| Compound | Space group | Method | Remark | Result |
|---|---|---|---|---|
| BaAl2HfO6 | Imm2 | PBE | - | harmonic average of the effective mass of holes over crystal directions 1.181 m_e |
| ZnSnO2 | P4mm | LDA | - | formation energy -1.35 eV atom⁻¹ |
| ordered Cd0.5Hg0.5Te | P3m1 | PBE | - | average volume per atom 36.4 Å3/atom |
| Au5Sb | R32 | PET-OMat-S (machine-learned potential) | without LO-TO splitting | highest optical phonon frequency at Γ 126 cm⁻¹ |